| formula | symmetry | system | functional | remark | net magnetic moment μ [μB/atom] |
|---|---|---|---|---|---|
| ilmenite NiTiO3 | R-3, #148 | (10-11) surface plane, film 8.4 angstroms in thickness | GGA-PBE | - | 0.40 |
| α-MnTe | - | (11-20) surface plane, film 4.2 angstroms in thickness | GGA-PBEsol | not the ground state | 2.28 |
| Fe6 Ge4 Li1 | R-3m, #166 | (0001) surface plane, film 19.1 angstroms in thickness | GGA-PBEsol | - | 0.89 |
| Co2 Ni1 Pd1 | Pmmm, #47 | (110) surface plane, film 8.3 angstroms in thickness | GGA-PBEsol | - | 1.17 |
| α-Fe | - | (111) surface plane, film 7.2 angstroms in thickness | PBE+rVV10L | - | 2.41 |
| Fe2 Ni1 | I4/mmm, #139 | (110) surface plane, film 8.8 angstroms in thickness | GGA-PBE | - | 2.02 |
| HfVS4 | Pc | - | GGA-PBEsol | - | 0.17 |
| Cl1 Cs2 P1 Ti1 | P-6m2, #187 | (11-20) surface plane, film 6.4 angstroms in thickness | r²SCAN | - | 0.13 |